PW91 predicts that a thin (0001)-oriented layer of metallic lithium (t ≈ 10 Å, outermost Li atoms replaced with Sc) has an average DOS within approximately ±0.2 eV of the Fermi level of 1.368 states/eV per atom. DFT (LDA) predicts that the (010) face of ordered Hf$_{0.5}$Ti$_{0.5}$Ge (space group No. 38) (t$_{film}$ = 3.8 Å) has an average DOS within approximately ±0.2 eV of the Fermi level of 1.243 states/eV per atom. DFT-PBE predicts that the (001) face of gold (space group No. 139) (t$_{film}$ = 8.6 Å) (remark: doubtful) has an average DOS within approximately ±0.2 eV of the Fermi level of 0.316 states/eV per atom. DFT-PBEsol predicts that NiAg$_{2}$Cu$_{2}$Al$_{5}$ (space group No. 8) has an average DOS within approximately ±0.2 eV of the Fermi level of 0.245 states/eV per atom. revPBE gives the (0001) surface of Ge (space group P63/mmc) (5.0 Å film) an average DOS within approximately ±0.2 eV of the Fermi level of 0.311 states/eV per atom. revPBE gives the (010) surface of PdSe2 (space group Pa-3) (9.4 Å film) (remark: doubtful) an average DOS within approximately ±0.2 eV of the Fermi level of 0.473 states/eV per atom. LDA (VWN) gives B27 titanium monosilicide an average DOS within approximately ±0.2 eV of the Fermi level of 0.318 states/eV per atom. DFT-PBEsol predicts that the (11$\bar{2}$0) face of Co$_{2}$AlSi$_{2}$ (space group No. 164) (t$_{film}$ = 5.8 Å) has an average DOS within approximately ±0.2 eV of the Fermi level of 0.593 states/eV per atom. rVV10 predicts that a 2D sheet of MgSiTe3 (space group R3m, #160) (layer number N = 1) has an average DOS within approximately ±0.2 eV of the Fermi level of 0.449 states/eV per atom. DFT-PBE predicts that CdCoTe$_{2}$ (space group No. 160) (remark: not the ground state) has an average DOS within approximately ±0.2 eV of the Fermi level of 0.704 states/eV per atom, a mean magnitude of the group velocity on the Fermi surface of 3.173 10⁵ m/s, a spin polarization near E$_{F}$ of -18.19 % and a maximum spin magnetic moment on a single atom of 1.518 μB. DFT-PBE gives the (11$\bar{2}$0) face of W$_{2}$Ag (space group No. 164) (t$_{film}$ = 11.6 Å) an average DOS within approximately ±0.2 eV of the Fermi level of 0.837 states/eV per atom. PW91 gives CsCl-type ScAg an average DOS within approximately ±0.2 eV of the Fermi level of 0.843 states/eV per atom and a mean magnitude of the group velocity on the Fermi surface of 4.312 10⁵ m/s. DFT-PBEsol gives the (110) face of L10 FeNi (t$_{film}$ = 3.5 Å) an average DOS within approximately ±0.2 eV of the Fermi level of 0.993 states/eV per atom, a spin polarization near E$_{F}$ of -65.86 % and a maximum spin magnetic moment on a single atom of 2.872 μB. DFT-PBE gives a freestanding sheet of ordered FeS$_{0.5}$Se$_{0.5}$ (space group No. 99) (1 layer thick) an average DOS within approximately ±0.2 eV of the Fermi level of 0.621 states/eV per atom. DFT-r2SCAN gives the (11$\bar{2}$0) face of IrPtAu$_{2}$ (space group No. 187) (t$_{film}$ = 8.3 Å) (remark: doubtful) an average DOS within approximately ±0.2 eV of the Fermi level of 1.047 states/eV per atom. DFT-r2SCAN predicts that the (11-20) surface of HfTaNbC3 (space group P3m1) (4.8 Å film) has an average DOS within approximately ±0.2 eV of the Fermi level of 0.507 states/eV per atom. DFT-r2SCAN predicts that Ge2SiC (space group P3m1) has an average DOS within approximately ±0.2 eV of the Fermi level of 0.179 states/eV per atom. DFT-PBEsol gives Li3Ag (space group Fm-3m) an average DOS within approximately ±0.2 eV of the Fermi level of 0.374 states/eV per atom and a mean magnitude of the group velocity on the Fermi surface of 7.492 10⁵ m/s. DFT-PBEsol gives a thin (0001)-oriented layer of lanthanum trialuminide (thickness: approx. 9 Å) (remark: doubtful) an average DOS within approximately ±0.2 eV of the Fermi level of 0.556 states/eV per atom. DFT-PBEsol gives the (001) face of tin (space group No. 64) (t$_{film}$ = 6.5 Å) (remark: doubtful) an average DOS within approximately ±0.2 eV of the Fermi level of 0.563 states/eV per atom. DFT-PBEsol gives the (11$\bar{2}$0) face of Ti$_{4}$CdAlC$_{2}$ (space group No. 187) (t$_{film}$ = 7.6 Å) an average DOS within approximately ±0.2 eV of the Fermi level of 0.853 states/eV per atom. DFT-PBE gives the (001) face of Hf$_{2}$TiCN$_{2}$ (space group No. 139) (t$_{film}$ = 20.6 Å) an average DOS within approximately ±0.2 eV of the Fermi level of 0.281 states/eV per atom. DFT-PBE gives HfCd (space group P4/nmm) an average DOS within approximately ±0.2 eV of the Fermi level of 0.567 states/eV per atom. DFT-PBEsol gives the (010) face of W$_{3}$Ge$_{2}$Si$_{4}$ (space group No. 12) (t$_{film}$ = 9.2 Å) an average DOS within approximately ±0.2 eV of the Fermi level of 0.527 states/eV per atom. r²SCAN+rVV10 gives the (111) surface of W (space group Im-3m) (10.9 Å film) an average DOS within approximately ±0.2 eV of the Fermi level of 0.459 states/eV per atom. DFT-PBEsol predicts that a thin (100)-oriented layer of ordered RuGe$_{0.5}$Si$_{0.5}$ (t ≈ 10 Å, outermost Ge atoms replaced with Pb) has an average DOS within approximately ±0.2 eV of the Fermi level of 0.849 states/eV per atom. DFT-r2SCAN predicts that the (100) face of CoNi$_{2}$Si$_{6}$ (space group No. 71) (t$_{film}$ = 7.6 Å) (remark: doubtful) has an average DOS within approximately ±0.2 eV of the Fermi level of 0.248 states/eV per atom. DFT (LDA) gives the (010) surface of Ca2SnGe (space group Amm2) (9.3 Å film) an average DOS within approximately ±0.2 eV of the Fermi level of 0.654 states/eV per atom. DFT-PBE gives a freestanding sheet of 3R-niobium disulphide (space group No. 160) (number of layers: 2) an average DOS within approximately ±0.2 eV of the Fermi level of 0.857 states/eV per atom. LDA (VWN) gives the (0001) face of LiHg$_{3}$ (space group No. 194) (t$_{film}$ = 7.2 Å) (remark: doubtful) an average DOS within approximately ±0.2 eV of the Fermi level of 0.473 states/eV per atom. AM05 predicts that the (100) face of CoCu (space group No. 12) (t$_{film}$ = 16.2 Å) has an average DOS within approximately ±0.2 eV of the Fermi level of 0.914 states/eV per atom, a spin polarization near E$_{F}$ of -59.94 % and a maximum spin magnetic moment on a single atom of 1.601 μB. DFT-r2SCAN gives a thin (110)-oriented layer of Hf$_{2}$Au (thickness: approx. 9 Å) an average DOS within approximately ±0.2 eV of the Fermi level of 1.211 states/eV per atom.